{"compound": "polar orthorhombic Hf0.5Zr0.5O2 with Sn substituting for 6.25% of the cations", "system": "polar-phase (111) in-plane lattice, ε∥ = 0%, this phase in its lowest-energy epitaxial orientation, single quasirandom Hf15Zr15Sn2O64 supercell", "method": "HSE06 on r2SCAN+rVV10 geometries", "remark": "not checked against measurements", "calculated band gap (counting any defect levels) [eV]": 5.42}
{"compound": "CHOH on (CH3)3CN-precovered Mo(110) (1.7 (CH3)3CN/nm²)", "system": "slab area 1.75 × 10⁻¹⁴ cm² per cell", "method": "RPBE//rev-vdW-DF2", "remark": "the same calculation in rev-vdW-DF2 missed its lab check on clean surfaces", "formation energy (against CH4(g), H2O(g) and H2(g)) [eV]": 1.72}
{"compound": "(100) HfF4 surface", "system": "reaction Hf(CH3COO)3* + F* + CH3COOH(g) → Hf(CH3COO)4* + HF(g) at a top Hf atom (originally bonded to 6 F), periodic surface cell, 1.52 nm² in area", "method": "HSE06-D3(BJ)//r2SCAN+rVV10", "remark": "not checked against measurements; a state may be metastable", "reaction energy of the ligand's uptake [eV]": 1.04}
{"compound": "rock-salt SrO supercell with 4 of its 16 Sr atoms replaced by Ba", "system": "single quasirandom supercell with P1 symmetry at zero stress", "method": "r2SCAN+rVV10", "remark": "not checked against measurements", "mean bond length of Ba [Å]": 2.686, "shortest bond of Ba [Å]": 2.613, "effective coordination number of Ba": 6, "largest displacement of Ba from its ideal site [Å]": 0.03, "mean bond length of Sr [Å]": 2.596, "shortest bond of Sr [Å]": 2.527}
{"compound": "freestanding (-111)-oriented monoclinic Hf0.5Zr0.5O2 (P21/c) thin film with a thickness of 6 cation layers", "system": "plane-by-plane Hf–Zr alternation, no passivation, Dy_Hf ×2 and V_O ×1 per 44 Å², dopants in the second cation plane", "method": "r2SCAN on r2SCAN+rVV10 geometries", "remark": "the same calculation in r2SCAN+rVV10 missed its lab check; includes a move of the O vacancy to the surface", "segregation energy from the film's middle (negative if favorable) [eV per Dy]": -0.472}
{"compound": "gold diffusion along the coincidence-site-lattice interface between copper (111) and titanium-terminated TiN(111)", "system": "domain-matched at 4:3 surface unit cells, 30° twist, TiN carrying strains of -2.4% and -2.4%", "method": "r2SCAN meta-GGA", "remark": "this method missed its lab check; an idealized interface; may depend on the cell's width", "migration barrier of the Au interstitial or interstitialcy (along [-101]) [eV]": 0.92, "migration barrier of the Au interstitial or interstitialcy (along [1-21]) [eV]": 0.92}
{"compound": "4H-silicon carbide", "system": "Ir_Si, 4H polytype, charge -2, spin 3/2, on the hexagonal site of Si, about C3v symmetry, nucleus: Si with 4 C at 1.83 to 1.90 Å, 3.09 Å from the atom with the most spin, mean of 3 alike", "method": "DD-PBE0 on HSE06 geometries", "remark": "the isotropic part lacks core polarization", "isotropic ²⁹Si hyperfine coupling a [MHz]": -9.22, "axial ²⁹Si hyperfine coupling b (A∥ = a + 2b) [MHz]": -0.37}
{"compound": "oxygen vacancy near the HfO2/GaAs(110) interface", "system": "4.2 Å into amorphous HfO2 from interface 1, the upper GaAs(110) face against HfO2, site bonded to 4 Hf", "method": "HSE06 hybrid DFT", "remark": "one site in one model; a metastable level; includes a wider rearrangement of the stack; not converged with the cell's size; this method missed its lab check; includes rebonding", "vertical level above valence band of GaAs (charge +1 to 0) [eV]": 1.46, "relaxation energy after the vertical transition (charge +1 to 0) [eV]": 1.34, "mass-weighted displacement ΔQ between the charge states (+1/0) [amu^½ Å]": 19.3}
{"compound": "bare InAs(110) surface", "system": "surface As atom (bonded to H and 3 In; 0.4 Å below the adsorbate-free surface's top heavy atom) beside the adsorbed product of the step NH3 → NH2* + H* (NH3 dissociates at a bond to H), adsorbed at a surface density of 0.64 × 10¹⁴ per cm²", "method": "r2SCAN ΔSCF on r2SCAN+rVV10 geometries", "remark": "its lab check passed, but had no case like this; its calibration, in a metal, may not carry over; the product may have lower forms", "core-level As 3d5/2 binding energy (from the vacuum level of the adsorbate-free surface, calibrated to one measured line) [eV]": 45.93}
{"compound": "CH3CH(CH2)CH3 transfer from adsorbed CpAl(CH3CH(CH2)CH3)2 to the Al/Ru-terminated RuAl(110) surface to leave adsorbed CpAl(CH3CH(CH2)CH3)", "method": "r2SCAN+rVV10//rev-vdW-DF2", "remark": "the same calculation in rev-vdW-DF2 missed its lab check; the barrier may be too low, as DFT didn't follow the whole path; the slab's lower magnetic state isn't used", "energy of the transition state relative to the gas-phase reactant [eV]": -3.16}
{"compound": "gallium phosphide (GaP)", "space_group": "F-43m, cubic", "system": "P primary knock-on atom (PKA), primary knock-on atom with 4 bonds to Ga, given 15.7 eV of kinetic energy along [1 0.08 0.09], 55° from head-on with a bonded neighbor, aimed 1.4 Å wide of the Ga atom 4.3 Å ahead, one 144-atom simulation at 0 K", "method": "r2SCAN molecular dynamics", "potential energy over the perfect crystal's (at 39.7 fs) [eV]": 11.39, "potential energy over the perfect crystal's (at 57.13 fs) [eV]": 11.14, "potential energy over the perfect crystal's (at 89.73 fs) [eV]": 12.25, "potential energy over the perfect crystal's (at 131.38 fs) [eV]": 11.99, "potential energy over the perfect crystal's (at 196.56 fs) [eV]": 11.26, "potential energy over the perfect crystal's (at 289.37 fs) [eV]": 10.95}
{"compound": "the gas-phase ligand exchange Ga(C2H5)3 + Ga(CH3)3 → Ga(C2H5)2(CH3) + Ga(C2H5)(CH3)2", "method": "PW6B95-D3(BJ) on a saddle from the learned potential OrbMol-v2", "remark": "not checked against measurements; DFT didn't confirm this saddle", "transition-state electronic energy relative to the separated reactants (singlet path) [kJ/mol]": -48.1}